DFT results

DFT-PBE predicts that RePtS₄ (P2/m) (under 1 GPa) has a mean density of states in a window of roughly ±0.2 eV centred on E_F of 0.541 states/eV per atom.
DFT-PBE gives B2 nickel monoaluminide a mean density of states in a window of roughly ±0.2 eV centred on E_F of 0.414 states/eV per atom and a ⟨v_F⟩ of 7.207 10⁵ m/s.
DFT-PBEsol gives In4Sb3N (P-43m) a mean density of states in a window of roughly ±0.2 eV centred on E_F of 0.397 states/eV per atom.
DFT (LDA) gives Ru₃CoHf₂Si₄ (C222) a mean density of states in a window of roughly ±0.2 eV centred on E_F of 0.458 states/eV per atom.
rVV10 predicts that SbBN₂ (Pmma) has a mean density of states in a window of roughly ±0.2 eV centred on E_F of 0.473 states/eV per atom.
WC predicts that TiTe (Fm-3m) (remark: not the ground state) has a mean density of states in a window of roughly ±0.2 eV centred on E_F of 1.776 states/eV per atom, a spin polarisation of the electronic states near the Fermi level of 58.77 % and a maximum local spin moment of 0.976 μB.
DFT-r2SCAN gives Mn3AgZn2 (Cmmm) a mean density of states in a window of roughly ±0.2 eV centred on E_F of 0.421 states/eV per atom, a spin polarisation of the electronic states near the Fermi level of -30.06 % and a maximum local spin moment of 3.981 μB.
DFT-PBE predicts that CrWN (P4/nmm) (at the lattice parameters of NbCrN) has a mean density of states in a window of roughly ±0.2 eV centred on E_F of 0.541 states/eV per atom.